[DFT-PBEsol] orthorhombic intermetallic BaPdAgSn2 (space group Cmme, #67), Pd-site Co, substituted fraction x = 1/6: unit-cell parameter a = 6.693 Å, length of lattice vector b = 6.706 Å, lattice parameter c = 10.85 Å, ⟨d_NN⟩ (dopant site, 5-fold coordination) = 2.553 Å, volume change per atom = -1.080 %
[rev-vdW-DF2] YAsO (space group Cm): density of states within about 0.4 eV of the Fermi energy = 0.150 states/eV per atom
[DFT-PBEsol] orthorhombic intermetallic SrCaPdGa(010) surface (space group Amm2, #38), 10.9-Å-thick slab: density of states within about 0.2 eV of the Fermi energy = 0.685 states/eV per atom
[DFT-PBEsol] SnS2 (space group I-42d), (110) surface, 8.1 Å film: valence band maximum below the vacuum level = 6.48 eV [lab value: SnS2 (P-3m1): ionisation energy = 6.44 eV (single crystal, 300 K, slight surface contamination, possible band bending, XPS)]